First-principles data

compound & theory & remark & adsorption energy from the free atom (negative if bound) [eV] \\
\hline
a single Ni adatom on Cu(100) under 1.5% of biaxial tension & r2SCAN+rVV10 & this method missed its lab check on metal adatoms & -3.469 \\